DFT results

Q: What does r2SCAN give for Sr3Ca3HfO8 [C2/m, No. 12]?
A: The isotropic shear modulus μ (Hill approximation) is 64.71 GPa, the E_VRH is 160.0 GPa, the enthalpy of mixing ΔH_mix from the Fm-3m end members Sr6HfO8 and Ca6HfO8 is 30.29 meV atom⁻¹, the Poisson's ratio (Voigt–Reuss–Hill average) is 0.236, the polycrystalline longitudinal elastic wave velocity vl is 6.268 km/s and the isotropic aggregate VS is 3.683 km/s.

Q: What does PET-OMAD-S (machine-learned potential) give for Mg5LaY2 [I4/mmm, No. 139]?
A: The isotropic shear modulus μ (Hill approximation) is 17.89 GPa, the E_VRH is 46.30 GPa, the stiffness matrix element C11 is 73.37 GPa, the stiffness matrix element C12 is 5.32 GPa, the stiffness matrix element C13 is 32.56 GPa and the stiffness matrix element C33 is 49.11 GPa.

Q: What does PET-MAD-S 1.6 (machine-learned potential) give for Ca4AuSnN2 [Amm2, No. 38]?
A: The isotropic shear modulus μ (Hill approximation) is 30.66 GPa, the E_VRH is 77.21 GPa, the Poisson's ratio (Voigt–Reuss–Hill average) is 0.259, the polycrystalline longitudinal elastic wave velocity vl is 4.353 km/s, the isotropic aggregate VS is 2.482 km/s and the θD from elastic constants is 297.6 K.

Task: estimate the MACE-MPA-0 (machine-learned potential) result for La6Ru2Zn [C2/m, No. 12].
Answer: isotropic shear modulus μ (Hill approximation) 15.21 GPa, E_VRH 39.64 GPa, Poisson's ratio (Voigt–Reuss–Hill average) 0.303, polycrystalline longitudinal elastic wave velocity vl 2.756 km/s, isotropic aggregate VS 1.464 km/s and θD from elastic constants 159.2 K

Q: What does PET-OMat-S (machine-learned potential) give for Sc2FePt [P4/mmm, No. 123]?
A: The isotropic shear modulus μ (Hill approximation) is 48.90 GPa, the E_VRH is 129.7 GPa, the stiffness matrix element C11 is 178.2 GPa, the stiffness matrix element C12 is 91.62 GPa, the stiffness matrix element C13 is 96.62 GPa and the stiffness matrix element C33 is 194.5 GPa.

Q: What does PET-OMAD-S+D3(BJ) (machine-learned potential) give for ordered Hf0.8Zr0.2Se2 [C2/m, No. 12]?
A: The isotropic shear modulus μ (Hill approximation) is 32.62 GPa, the E_VRH is 78.20 GPa and the Poisson's ratio (Voigt–Reuss–Hill average) is 0.199.

Q: What does MACE-MPA-0 (machine-learned potential) give for Y3Au4Si4 [Immm, No. 71]?
A: The isotropic shear modulus μ (Hill approximation) is 45.20 GPa, the E_VRH is 117.7 GPa and the Poisson's ratio (Voigt–Reuss–Hill average) is 0.302.

Task: estimate the PET-OMAD-S (machine-learned potential) result for Cs2BaCdHgS4 [Cm, No. 8].
Answer: isotropic shear modulus μ (Hill approximation) 11.92 GPa, E_VRH 30.09 GPa, max. Γ phonon freq. (computed cell) 279.0 cm-1, enthalpy of mixing ΔH_mix from the C2/m end members Cs2BaCd2S4 and Cs2BaHg2S4 -0.446 meV atom⁻¹, Poisson's ratio (Voigt–Reuss–Hill average) 0.262 and polycrystalline longitudinal elastic wave velocity vl 2.713 km/s